First-principles data

Formula	Symmetry	Case	Functional	Remark	E$_{surf}$ [J m⁻²]
NiPuC$_{2}$(010) slab	Amm2	film thickness 9.0 Å	rVV10	doubtful: it includes the strain energy of another functional's geometry	2.14
AlRhRuSi(110) slab	F$\bar{4}$3m	film thickness 10.4 Å	HSE06	doubtful: it includes the strain energy of another functional's geometry	1.77